Crystal; Space group; Case; Method; Remark; Result
amorphous-phase Al2O3; -; reaction Al-O + HBr → Al-Br + H-O of one molecule with one Al-O bond, one 1.72 Å bond screened for low product energy, nearest neighbours 4 O for the attacked Al and 3 Al for the leaving O, whose remaining bonds lie 127° and 148° from this one; r2SCAN+rVV10; "this method missed its lab check on reaction energies; a learned potential made the glass; other bonds change too; the search is unsure in glasses with a metal; the molecule falls apart with no barrier; the attacked bond doesn't fully break"; reaction energy (from the free gas and the empty glass, negative if favourable) -0.29 eV
monoclinic Ga2O3; -; Ag_Ga center, Ga site in a shell of 6 O, mean radius 2.00 Å, charge states +1 and 0 with net moments of 1 μB and 2 μB respectively; HSE06 + one-dimensional multiphonon theory; "the host also self-traps holes; from an extrapolated curve; such values missed their lab check badly, and real capture can be far faster"; "direct multiphonon capture cross-section at 300 K (hole capture at charge 0) 6.1e-15 cm²; direct multiphonon capture cross-section at 150 K (hole capture at charge 0) 8.6e-15 cm²; direct multiphonon capture cross-section at 450 K (hole capture at charge 0) 4.8e-15 cm²; direct multiphonon capture coefficient at 300 K (hole capture at charge 0) 3.7e-08 cm³/s; activation energy of the capture cross-section near 300 K (hole capture at charge 0) -0.01 eV"
amorphous GaZnO_x (Ga/Zn = 2/1); -; "O atom (bonded to 2 Ga and 1 Zn; 2.96 Å from the defect) at an O vacancy (charge +2; the missing O was bonded to 2 Ga and 1 Zn; nearest metals Zn at 2.6 Å, Ga at 2.9 Å, Ga at 3.0 Å, Ga at 3.1 Å and Ga at 3.2 Å)"; r2SCAN; "not checked against measurements; a learned potential made the glass; without the cell's charged background, about 0.2 eV higher per unit of positive charge; with the core hole its sign may differ"; "initial-state O 1s binding-energy shift (relative to its element's mean in the defect-free film) 0.46 eV; initial-state O 1s binding-energy shift (relative to the same atom without the defect) 0.26 eV"
InGaZnO4 in a low-density amorphous state at 5.24 g/cm³; -; "O atom (bonded to 1 In, 1 Ga and 1 Zn; 3.67 Å from the defect) at an O vacancy holding two H (charge +2; as one H on metal and a hydroxyl; the missing O was bonded to 1 In, 1 Ga and 1 Zn; nearest metals Ga at 1.6 Å, Zn at 2.0 Å, Zn at 3.0 Å, In at 3.0 Å and In at 3.6 Å)"; LAK on r2SCAN geometries; "such values missed their lab check; a learned potential made the glass"; quadrupole coupling C_Q of ¹⁷O 4.76 MHz
loss of one H atom from adsorbed CH2CH2OH to the Mo(110) surface, leaving CH2CHOH* and H*; -; -; harmonic transition-state theory on rev-vdW-DF2; this method missed its lab check on barriers; "log10 of the forward rate constant in s⁻¹ (200 °C) 11.0; log10 of the forward rate constant in s⁻¹ (300 °C) 11.3; log10 of the forward rate constant in s⁻¹ (400 °C) 11.6; log10 of the backward rate constant in s⁻¹ (300 °C, per site at unit coverages) 5.8"
bare Ru(0001) surface; -; "band of the skeletal bend at N bonded to two C and two Ru (mixed with the skeletal bend at Ru bonded to N and 9 Ru; the 3rd highest in wavenumber of 3 such; one mode per cell) at the reacting site before the step NMe2* + H* → HNMe2 (earlier: HNMe2 dissociates at a bond to H), 1.0 nm² per periodic cell"; PBEsol; such values missed their lab check in r2SCAN+rVV10; harmonic wavenumber 305 cm-1
the aqueous reaction SiHF2(SiH3) + H2O2 → SiHF2(OSiH3) + H2O; -; undissociated molecules at 1 mol/L in pure water, no explicit solvent; ωB97M-V/C-PCM//B3LYP-D4; checked against only a few measurements; Gibbs energy of reaction at 25 °C -554.6 kJ/mol
SiO2(101) (α-cristobalite, single SiOH: 4.9 nm⁻²); -; "N atom (in C10H23MoN3; bonded to 2 C and Mo) of the adsorbed product of the step O-Mo(NtBu)2(NMe2)* + O → O-Mo(NtBu)2(NMeCH2)* + OH (earlier: Mo(NtBu)2(NMe2)2 binds at O-H and loses NMe2 as HNMe2), at a coverage of 0.61/nm²"; r2SCAN ΔSCF on r2SCAN+rVV10 geometries; "its lab check passed, but had no case like this; the product may have lower forms"; core-level N 1s binding energy (from the vacuum level of the adsorbate-free surface, calibrated to one measured line) 405.00 eV
amorphous In-Ga-Zn oxide (In:Ga:Zn = 10:1:1); -; "In atom (with a share of the trapped electrons; neighbours O at 2.05, 2.15 and 2.28 Å; nearest metal In at 2.88 Å; 1.3 Å from the defect) at an O vacancy (charge 0; the missing O was bonded to 3 In; nearest metals In at 1.3 Å, In at 1.9 Å, In at 2.5 Å, In at 3.6 Å and In at 3.6 Å)"; LAK ΔSCF on r2SCAN geometries; "not checked against measurements; a learned potential made the glass; includes a lasting rearrangement of the glass"; core-level In 3d binding-energy shift (relative to its element's mean in the defect-free film) -0.16 eV
Ta2N; P-31m; vacancy-mediated Sn diffusion, substitutional on the Ta site, paired with a Ta vacancy, chemical potentials limited by the elemental phases or spontaneous vacancy formation, competing compounds neglected; RPBE on r2SCAN geometries; "the same calculation in r2SCAN missed its lab check; diffusion in real samples may be far faster"; "activation energy of diffusion with equilibrium vacancies (Ta-rich) 5.43 eV; activation energy of diffusion with equilibrium vacancies (N-rich) 4.26 eV"
amorphous GaZnO_x (Ga/Zn = 5/1); -; "O atom (bonded to 2 Ga and 1 Zn; to 3 Ga and 1 Zn without the defect; 4.00 Å from the defect) at interstitial H (charge -1; as a hydroxyl; nearest metals Ga at 2.4 Å, Ga at 2.4 Å, Zn at 2.9 Å, Ga at 2.9 Å and Ga at 3.3 Å)"; r2SCAN; "such values missed their lab check; a learned potential made the glass; metals trap two of the electrons, and in HSE06 such forms are almost never as stable as charge +1"; "quadrupole coupling C_Q of ¹⁷O 4.22 MHz; field-gradient asymmetry η 0.42"
amorphous HfO2 with 6.7 OH/nm²; -; (cyclopentadienyl)trimethoxohafnium adsorbed, in-plane cell area 1.19 nm²; transition-state theory on HSE06-D3(BJ)//r2SCAN+rVV10; "not checked against measurements; one patch of a glass that a learned potential made"; "Arrhenius activation energy of molecular desorption (250 °C) 2.66 eV; log10 of the rate constant of molecular desorption in s⁻¹ (150 °C) -6.9; log10 of the rate constant of molecular desorption in s⁻¹ (250 °C) -0.8; log10 of the rate constant of molecular desorption in s⁻¹ (350 °C) 3.3; log10 of the rate constant of molecular desorption in s⁻¹ (450 °C) 6.2"